{"formula": "a-InGaZnO4 at a low density of 5.24 g/cm³", "case": "H atom (neighbours Zn at 1.57 Å (which has 2 O), In at 2.08 Å (4 O); nearest O at 2.75 and 2.81 Å) at an O vacancy with one H 3.8 Å away (charge 0; as H on metal; the missing O was bonded to 1 In and 2 Zn; the metals nearest to the vacant site are Zn at 1.8 Å, In at 1.9 Å, Zn at 2.1 Å, Zn at 2.5 Å and Zn at 3.2 Å)", "xc": "HSE06 on r2SCAN geometries", "remark": "a learned potential made the glass; this form is never the stable one in HSE06", "integrated s spin density within the atom's PAW sphere [electrons]": 0.001}